Simulation summary

- TiCoPtAl (R3m), substitutional Nb impurity at the Ti site (Nb_Ti), on 1 of 8 sublattice sites: r²SCAN (remark: doubtful: the moment doesn't fit the electron count, so bands are partly filled on this k-mesh) net spin moment of the cell 0.772 μB, largest spin moment on one atom 1.689 μB
- Cd4Sn2SeS7 (Pm): GGA-PBEsol mean electron mass 0.20 electron masses
- Ca2Pt3InGa4 (C222), substitutional Ge impurity at the Ga site (Ge_Ga) (site 1 of 3), on 1 of 12 sublattice sites: optB88-vdW (remark: doubtful: it includes the strain energy of another functional's geometry) substitution energy 0.44 eV
- CdI2-type nickel dioxide, substitutional Pd impurity at the Ni site (Pd_Ni), on 1 of 18 sublattice sites: BLYP+U computed widest gap near the Fermi level 1.158 eV, computed gap between filled and empty levels 1.158 eV
- Rh3Ni (Pm-3m), (111) facet, 10.7 Å slab: r²SCAN (remark: doubtful) work function 5.03 eV
- La2CrIr3P4 (P-4m2): PBEsol+DMFT (remark: not the ground state) largest lasting moment of a d shell in the paramagnet 2.716 μB, largest instantaneous moment of a d shell 3.163 μB
- T′-phase lanthanum cuprate, substitutional As impurity at the O site (As_O) (6-fold site), on 1 of 20 sublattice sites: HSE substitution energy 3.90 eV
- Rh3Zn2Sb (P-3m1), (11-20) surface, 6.5 Å film: r²SCAN+SOC density of states within about 0.2 eV of the Fermi level 0.549 states/eV per atom
- TiNiAl6 (C2/m), (010) surface, 7.8 Å film: r²SCAN density of states within about 0.2 eV of the Fermi level 0.601 states/eV per atom
- HfTiNi2 (P21/m), (100) facet, 14.2 Å slab: mBEEF work function 4.01 eV
- CaGdLi2Pb2 (C2/m): HSE volume 25.4 Å³ per atom
- RhPt2 (I41/amd), (001) facet, 11.6 Å slab: TM work function 5.45 eV
- LaBiO2Te (I4mm), (100) facet, 4.0 Å slab: MACE-MPA-0 (machine-learned potential) surface energy 0.62 J/m²
- LaCoNi (P-6m2), neutral N interstitial (N_i), cell size N_atoms = 24: MVS (remark: doubtful: the average over energy may be far from the value at the Fermi level itself, and can even change the other way) density of states within about 0.4 eV of the Fermi level 1.013 states/eV per atom
- Mo4GaGeC2 (P-6m2), (11-20) facet, 4.6 Å slab: HSE computed band gap 0.00 eV
- BaPdAs (P-6m2), (11-20) facet, 6.5 Å slab: HISS density of states within about 0.2 eV of the Fermi level 0.327 states/eV per atom
- YScIn2N4 (I4/mmm): r²SCAN lattice constant a 4.695 Å, lattice constant c 9.355 Å
- Ni4ZnAl (C2/m), (100) surface, 3.8 Å film: HSE (remark: doubtful: it includes the strain energy of another functional's geometry) surface energy 2.12 J/m²
- SrB2MnO6 (R-3), neutral antisite Mn on the Sr sublattice (Mn_Sr), cell size N_atoms = 40: r²SCAN net spin moment of the cell 17 μB, largest spin moment on one atom 4.603 μB
- ScPdP (P31m), neutral vacant P site (Va_P) (next to 6 Pd and 3 Sc), cell size N_atoms = 27: r²SCAN density of states within about 0.4 eV of the Fermi level 0.242 states/eV per atom
- Na6AsPS8 (Pm): r²SCAN (remark: doubtful) mean electron mass 2.03 electron masses
- PbCd5S3Se3 (Cm), neutral Li interstitial (Li_i), cell size N_atoms = 36: r²SCAN largest shift of a host atom 0.552 Å
- TiRhCu (I4mm), (110) facet, 11.1 Å slab: BLYP (remark: doubtful: it includes the strain energy of another functional's geometry) surface energy 1.20 J/m²
- cristobalite-type PNO (I212121): GAM computed widest gap near the Fermi level 5.401 eV, computed gap between filled and empty levels 5.401 eV